First-principles data

RPBE//rev-vdW-DF2 gives the surface reaction SiHF_ads → SiF_ads + H_ads on single-crystal Pt(111) (remark: the saddle is mainly another motion than the bond's breaking) a forward barrier Ea,fwd, referenced to the adsorbed reactant of 0.08 eV.
rev-vdW-DF2 gives the reaction SiCl2I2* → SiClI2* + Cl* on Si-terminated ZrSi2(021) (axes c < a < b) (remark: this method missed its lab check; the path may rise further; only an estimate, as no saddle converged) a forward barrier Ea,fwd, referenced to the adsorbed reactant of 0.15 eV and a transition-state energy referenced to the vapor-phase reactant of -0.62 eV.
optB88-vdW//rev-vdW-DF2 predicts that the reaction CH2CHCHC* → CHCHCHC* + H* on Si-terminated HfSi(210) (axes b < c < a) (remark: the same calculation in rev-vdW-DF2 missed its lab check) has a forward barrier Ea,fwd, referenced to the adsorbed reactant of 1.09 eV.
optB88-vdW//rev-vdW-DF2 predicts that the reaction Ni(CH2CHCH2)(Cp)* → Ni(CH2CHCH)(Cp)* + H* on Ni-terminated δ-Ni2Si(100) (axes b < a < c) precovered with 4.8 I per nm² (periodic surface cell of 1.05 square nanometres) (remark: the same calculation in rev-vdW-DF2 missed its lab check on clean surfaces' barriers; the barrier may be too high, as the path starts above the reactants' lowest state; the layer rearranges into a higher form than its reference, and a lower one may exist) has a forward barrier Ea,fwd, referenced to the adsorbed reactant of 1.47 eV and a transition-state energy referenced to the vapor-phase reactant of 0.41 eV.
optB88-vdW//rev-vdW-DF2 predicts that the reaction Ni(dmap)2* → Ni(dmap)* + dmap* on Ni/Si-terminated NiSi(111) precovered with 3.9 I per nm² (1.54 nm² cell, dmap: 1-dimethylamino-2-propoxide) (remark: the same calculation in rev-vdW-DF2 missed its lab check on clean surfaces' barriers) has a forward barrier Ea,fwd, referenced to the adsorbed reactant of 0.39 eV.
RPBE//rev-vdW-DF2 gives the reaction Zr(CH3O)(MeCp)2(CH3)* → Zr(CH3O)(MeCp)(CH3)* + (MeCp)* on Al-terminated D023-ZrAl3(110) (remark: the saddle is mainly another motion than the bond's breaking; the reactant is unbound in this method, so this means little) a forward barrier Ea,fwd, referenced to the adsorbed reactant of 1.15 eV.
rev-vdW-DF2 gives the reaction AlH(EtCp)* → Al(EtCp)* + H* on Al-terminated Ni2Al3(10-11) (remark: this method missed its lab check) a forward barrier Ea,fwd, referenced to the adsorbed reactant of 0.07 eV.
r²SCAN+rVV10//rev-vdW-DF2 gives the elementary step SiH4(ad) → SiH3(ad) + H(ad) on acac-modified Ru(10-15) (ligand density 1.8 nm⁻²) (1.69 nm² cell, acac: acetylacetonate) (remark: the same calculation in rev-vdW-DF2 missed its lab check on clean surfaces' barriers; an adsorbed state may be short-lived; it may split as it lands) a forward barrier Ea,fwd, referenced to the adsorbed reactant of 0.01 eV.
RPBE//rev-vdW-DF2 gives the reaction MoH2(EtCp)2* → MoH2(cyclo[C(CH2CH2)CHCHCHCH])(EtCp)* + H* on Mo(110) precovered with 9.1 CO per nm² (periodic surface cell of 1.75 square nanometres) (remark: an adsorbate's ring lies on the surface, and has nearly left its metal; an adsorbed state may be short-lived; the barrier may be far too high, as the path may not begin at the reactant's lowest pose; the reactant is unbound in this method, so this means little) a forward barrier Ea,fwd, referenced to the adsorbed reactant of 3.02 eV.
rev-vdW-DF2 predicts that the reaction SiH2I2* → SiH2I* + I* on Ru/Si-terminated CsCl-type RuSi(110) precovered with 7.2 Cl per nm² (0.97 nm² cell) (remark: this method missed its lab check on clean surfaces' barriers; the layer rearranges into a higher form than its reference, and a lower one may exist; an adsorbed state may be short-lived; the surface itself rearranges; only an estimate, as no saddle converged) has a forward barrier Ea,fwd, referenced to the adsorbed reactant of 0.28 eV.
optB88-vdW//rev-vdW-DF2 gives the surface reaction CHCO_ads → CHC_ads + O_ads on single-crystal Rh(100) (remark: the same calculation in rev-vdW-DF2 missed its lab check) a forward barrier Ea,fwd, referenced to the adsorbed reactant of 1.82 eV.
optB88-vdW//rev-vdW-DF2 gives the reaction Ni(iPr-amd)2* → Ni(iPr-amd)* + iPr-amd* on Al/Ni-terminated NiAl(110) precovered with 12.2 Al per nm² (1.64 nm² cell, iPr-amd: N,N'-diisopropylacetamidinate) (remark: the same calculation in rev-vdW-DF2 missed its lab check on clean surfaces' barriers; the surface itself rearranges; the saddle has no imaginary mode on a rigid slab) a forward barrier Ea,fwd, referenced to the adsorbed reactant of 0.21 eV.